First-principles data

amorphous gallium-zinc oxide (1:1 Ga:Zn), O atom (bonded to 3 Ga and 1 Zn; to 2 Ga and 2 Zn without the defect; 3.92 Å from the defect) at an O vacancy holding two H (charge +2; as one H on metal and a hydroxyl; the missing O was bonded to 2 Ga and 1 Zn; nearest metals Ga at 1.5 Å, Zn at 2.4 Å, Ga at 2.5 Å, Zn at 3.1 Å and Zn at 3.3 Å) by DFT (r2SCAN) (remark: such values missed their lab check; a learned potential made the glass) → ¹⁷O C_Q 2.71 MHz, quadrupolar asymmetry parameter ηQ 0.42
amorphous In-Ga-Zn oxide (In:Ga:Zn = 2:3:1), O atom (bonded to 1 In and 2 Ga at 1.81 to 2.06 Å), defect-free, quenched sample 3 by HSE06 on r2SCAN geometries (remark: such values missed their lab check; a learned potential made the glass) → ¹⁷O C_Q 6.24 MHz